Computed values

Compound; Space group; Case; Functional; Remark; Result
Ti2TaNbC4; Pmmm; neutral Ti vacancy, 32-atom cell, from the pure elements; DFT (PBEsol); -; E_form 6.8 eV
Ti5Si3; P63/mcm; -; DFT (PBEsol); -; DOS near E_F (about ±0.4 eV) 0.700 states/eV per atom
Ir4Ga3Al; P4/mmm; neutral He interstitial, 32-atom cell, from the pure elements; MS-PBEl; doubtful: it includes the strain energy of another functional's geometry; E_form 5.2 eV
BaRuIrGe2(100); I-4m2; 4.3 Å thick film; HSE06 hybrid DFT; -; E_vac − E_F 4.1 eV
UNi2Ge2; I4/mmm; substitutional La impurity at the U site, site fraction 1/6; r2SCAN meta-GGA; -; "DOS near E_F (about ±0.4 eV) 0.721 states/eV per atom; spin polarisation of the electronic states near the Fermi level 2.99 %; total spin magnetic moment of the cell 1.783 μB; largest on-site spin moment 2.291 μB"
CuZnAs; F-43m; -; r2SCAN+rVV10; -; atomic volume 16 Å^3/atom
TiTaAlN(11-20); P-6m2; 4.5 Å thick film; HSE06 hybrid DFT; doubtful: it includes the strain energy of another functional's geometry; γ_surf 2.3 J m-2
PdPt2Al; P4/mmm; -; WC; doubtful: it includes the strain energy of another functional's geometry; mixing energy relative to Pt3Al and Pd3Al in the Pm-3m structure -2.325 meV per atom